First-principles data

formula & symmetry & system & functional & remark & result \\
\hline
MnFe$_2$Pd$_4$Ni$_5$ & P4/mmm, #123 & Pt substitutional on Ni (Pt$_\text{Ni}$) (next to 4 Mn and 8 Ni), 20% Pt & HSE & - & electronic DOS in a window of about ±0.4 eV centered on the Fermi energy 0.330 states/eV per atom; spin polarization near the Fermi level -23.81 %; net μ$_{spin}$ per cell 15.98 Bohr magnetons; maximum local spin moment 4.239 Bohr magnetons \\
BaCaZn(010) surface & C2/m, #12 & 4.4 Å film & GGA-PBEsol & - & computed electronic band gap 0.00 eV \\
BeCdZn$_2$S$_4$ & R3m, #160 & neutral interstitial Cu (Cu$_\text{i}$), 32-atom cell, from the pure elements & optPBE-vdW & doubtful: it includes the strain energy of another functional's geometry & formation enthalpy 2.70 eV \\
nickel & - & substitutional Zr impurity (Zr$_\text{Ni}$), 1 in 27 & r²SCAN & doubtful & substitutional energy -0.53 eV \\
Zr2Ti3Al3 & F222 & - & EAM (force field) & - & average volume per atom 19.1 Å3/atom \\
SnGeSeTe & Cc, #9 & - & HSE & - & computed electronic band gap 0.30 eV \\
Sc6BiSe3 & P21/m & - & GGA-PBEsol & - & lowest zone-center optical phonon frequency (negative if imaginary) 45.53 cm^-1 \\
Ge$_4$SSe$_3$ & Pm, #6 & Ga substitutional on Ge (Ga$_\text{Ge}$) (site 3 of 4), 6.25% Ga & r2SCAN+rVV10 & - & net μ$_{spin}$ per cell 1 Bohr magnetons; maximum local spin moment 0.232 Bohr magnetons \\